BaCuSi2P3 (P21/m) / r2SCAN meta-GGA / lattice parameter a: 4.557 Å / lattice constant b: 10.20 Å / c-axis length: 6.965 Å
Sr2InAs2 (Cmc21) / DFT (PBEsol) / lattice parameter a: 4.307 Å / lattice constant b: 16.50 Å / c-axis length: 8.381 Å / calculated density: 4.906 g/cm³ / average nearest-neighbour interatomic distance: 2.873 Å / shortest interatomic distance: 2.717 Å
TaNbW6(010) surface (Imm2), 9.0 Å film / HSE06 hybrid DFT (remark: doubtful: it includes the strain energy of another functional's geometry) / surface energy γ: 3.48 J/m2
SnGe2 (Cm), As at the Ge position (site 6 of 8), 1 in 24 / DFT (PBEsol) / electronic density of states near the Fermi level (within about 0.4 eV): 0.194 states/eV per atom
In2CdGeSe4 (I-42m) / r2SCAN+rVV10 / cell volume per atom: 26.5 Å³ per atom
Sr2Ga2Ge (C2/m) / DFT (PBEsol) / electronic density of states near the Fermi level (within about 0.2 eV): 0.383 states/eV per atom
HfNiGe(110) surface (F-43m), 8.2 Å film / DFT (PBEsol) (remark: doubtful: the gap is so narrow that the bands may be crossed or inverted) / theoretical E_g: 0.05 eV
Cd3ZnSe3Te (Pm), neutral vacancy on the Se sublattice (site 1 of 3), 32-atom cell / HSE06 hybrid DFT / theoretical max. energy gap near E_F: 2.054 eV / theoretical E_LUMO − E_HOMO: 2.054 eV
ScIrGa2(001) surface (P21/m), 4.8 Å film / HSE06 hybrid DFT (remark: doubtful: it includes the strain energy of another functional's geometry) / surface energy γ: 1.45 J/m2
Hf2Zr3Se4Te6 (Cm), atomically thin sheet, 2 layers / rev-vdW-DF2 / electronic density of states near the Fermi level (within about 0.2 eV): 0.194 states/eV per atom
RuFeRhGa (F-43m) / r2SCAN meta-GGA / formation energy from the elements: -0.41 eV atom⁻¹
TiMoAlN (P-3m1), neutral Al-on-Ti antisite, 32-atom cell, from the pure elements / r2SCAN+SOC / formation energy: 1.96 eV
Ni2HfGe2 (I4/mmm), neutral vacancy on the Ni sublattice, 25-atom cell, from the pure elements / HSE06 hybrid DFT (remark: doubtful: it includes the strain energy of another functional's geometry) / formation energy: 0.53 eV
RuNi8 (I4/mmm) / r2SCAN meta-GGA / compression modulus: 220 GPa
Sc4Sb3Se (Pmm2), S at the Se position, 1 in 4 / r2SCAN+SOC / electronic density of states near the Fermi level (within about 0.4 eV): 0.377 states/eV per atom
TiTa2NbMo4(11-20) surface (R-3m), 11.3 Å film / DFT (PBEsol) / E_vac − E_F: 4.64 eV
AgCuAl (I4mm) / DFT (PBEsol) / formation energy from the elements: -0.13 eV atom⁻¹
CaScTiPt2(100) surface (I-4m2), 13.1 Å film / DFT (PBEsol) / E_vac − E_F: 3.47 eV
Mg3La4Co2(110) surface (P2/m), 13.2 Å film / HSE03 (remark: doubtful: it includes the strain energy of another functional's geometry) / surface energy γ: 0.81 J/m2
Ba2LaFeO6 (Fm-3m) / HSE06 hybrid DFT (remark: not the ground state) / cell volume per atom: 14.7 Å³ per atom
enargite-type Cu3SbS4, Si at the Cu position (site 1 of 2), 1 in 12 / r2SCAN meta-GGA / electronic density of states near the Fermi level (within about 0.4 eV): 0.430 states/eV per atom
TaRu(010) surface (Cmmm), 10.1 Å film / HSE06 hybrid DFT / electronic density of states near the Fermi level (within about 0.2 eV): 0.492 states/eV per atom
NbAu2 (P6/mmm) / PBEsol+DMFT / largest local d moment surviving at long times in the paramagnet: 0.119 μ_B / largest instantaneous d-shell magnetic moment: 1.775 μ_B
Mn2Cl2BrI (Cm), neutral Mn interstitial, 24-atom cell / r2SCAN+rVV10 (remark: doubtful: the moment doesn't fit the electron count, so bands are partly filled on this k-mesh) / net magnetic moment of the simulation cell (spin only): 4.18 μ_B / largest single-site spin moment (m_max): 4.568 μ_B
V2Ru (P-3m1), (10-11) surface, 10.7 Å film / r2SCAN meta-GGA / surface energy γ: 3.22 J/m2
BaMnWO6 (P312), neutral vacancy on the O sublattice, 27-atom cell, from the pure elements / MS-B86bl (remark: doubtful: it includes the strain energy of another functional's geometry) / formation energy: 3.05 eV
LiMgBN2(100) surface (I-4m2), 11.3 Å film / HSE06 hybrid DFT / IP: 5.52 eV
K2InBiCl6 (R3) / DD-r2SCANH / theoretical max. energy gap near E_F: 4.352 eV / theoretical E_LUMO − E_HOMO: 4.352 eV
HfTi4N4 (I4/m), Pb at the Ti position, 1 in 16 / r2SCAN meta-GGA / lattice parameter a: 6.898 Å / c-axis length: 4.259 Å / mean dopant–neighbour distance over the 5 closest atoms: 2.408 Å / volume change per atom: 2.770 %
NaLiTiF6 (P312) / DFT (PBEsol) (remark: doubtful) / direction-averaged hole mass m_h (harmonic mean): 2.450 mₑ
CoRuCuAl3 (I4/mmm) / mBEEF (remark: doubtful: it includes the strain energy of another functional's geometry) / energy relative to the composition-weighted average of Ru2CuAl3 and Co2CuAl3 in their P4/mmm forms: 3.002 meV atom⁻¹
monoclinic arsenic telluride, Co at the As position (6-fold site), 1 in 12 / MACE-MPA-0 (machine-learned potential) (remark: doubtful: it includes the strain energy of another functional's geometry) / energy of substitution: -0.04 eV